When a Ba_i^{×} center in Sr15Ba (#123) (calculated in a cell of 32 atoms) is calculated with SOGGA11, the DOS near EF (about ±0.4 eV) is 1.323 states/eV per atom.

When ZnY6Se5 (#12) is calculated with r2SCAN+SOC, the DOS near EF (about ±0.4 eV) is 0.341 states/eV per atom.

When Sc4AuCu2Ga (R-3m) is calculated with rVV10, the DOS near EF (about ±0.4 eV) is 0.816 states/eV per atom.

We ran HSE12s on Mo3Cs2As3 (#187) and found that its DOS near EF (about ±0.4 eV) is 0.369 states/eV per atom.

We ran AM05 on Bi6AuPd3Sb2 (#148) and found that its DOS near EF (about ±0.4 eV) is 0.454 states/eV per atom.

When a neutral Ta vacancy (next to 6 Ir, 5 Si, 2 Ta and 2 Zr) in ZrTa3Ir4Si4 (Pm) (24-atom cell) is calculated with DFT (PBEsol), the DOS near EF (about ±0.4 eV) is 0.514 states/eV per atom.

When a C_Co^{×} center in CoLaC (#131) (calculated in a cell of 24 atoms) is calculated with BEEF-vdW, the DOS near EF (about ±0.4 eV) is 0.541 states/eV per atom, the spin polarization near EF is -14.00 %, the net magnetic moment of the simulation cell (spin only) is 1.116 μ_B and the maximum spin magnetic moment on a single atom is 1.098 μ_B.

We ran optB88-vdW on an In_Pt center in Al3Pt2 (#164) (5.56% In doping) and found that its DOS near EF (about ±0.4 eV) is 0.169 states/eV per atom.